## Fe2Mn3Pt2Ni (space group Pmm2, No. 25)
LDA results
spin polarisation near the Fermi level: -18.18 %
largest spin moment on one atom: 3.431 μB

## Mn6NiBi2 (space group P-62m), -3% biaxial strain in the (10-10) plane
HSE03 results
remark: doubtful
spin polarisation near the Fermi level: 9.45 %